Simulation summary

According to DFT (PBE), the (001) surface of C49 TiSi2 (space group Cmcm) (7.2 Å film) has an electronic density of states near the Fermi level (within about 0.2 eV) of 0.459 states/eV per atom.
At the HSE06 hybrid DFT level, α-Bi2Se3 shows a calculated band gap of 0.6 eV. Measurements on it find a band gap of 0.27 eV (tetradymite, 298 K).
At the DFT (PBE) level, the (10-10) surface of In2AlP3 (space group P-3m1) (9.8 Å film) shows a work function Φ of 4.6 eV.
At the r2SCAN meta-GGA level, the neutral point defect Pt_Sn in half-Heusler TiPtSn (24-atom cell, μi = μi(pure element)) shows a formation energy E_f of 2.4 eV.
At the SevenNet-0 (machine-learned potential) level, ordered Hf0.25Zr0.75C (space group Pm-3m, no. 221) shows a heat of formation of -0.9 eV per atom.
At the PET-OMat-S (machine-learned potential) level, AuCuSn2 (space group Pnnm, no. 58) shows a volume of 22 Å^3/atom.
According to HSE06 hybrid DFT, ordered AlAs0.5P0.5 (space group P-4m2, no. 115) has a calculated band gap of 2.0 eV.
According to DFT (PBE), a (1 1 0) slab of galena (PbS) (space group Fm-3m, no. 225) (d_slab = 6.4 Å) has a work function Φ of 4.3 eV. In experiments on PbS (Fm-3m), the work function is 4.8 eV.